PBEsol predicts that a Mg atom occupying a Sc lattice site (site 4 of 4) in scandium gallium aluminum nitride (Sc4GaAl3N8) in No. 8 (1 in 8) has a substitution energy E_sub of 3.51 eV.

r2SCAN gives the Mg-Zn-Ga compound Mg5ZnGa6 in No. 71 a formation enthalpy of -0.09 eV atom⁻¹.

HSE06 predicts that a Sb atom occupying a S lattice site (2-fold site) in a sheet of Sn2S3 (ditin trisulfide) (1 in 18) (remark: doubtful) has a work function of 4.97 eV.

SevenNet-l3i5 (machine-learned potential) gives a Zn atom occupying an Ag lattice site in Au-Ag compound Au6Ag in No. 123 (1 in 4) a substitution energy E_sub of -0.55 eV.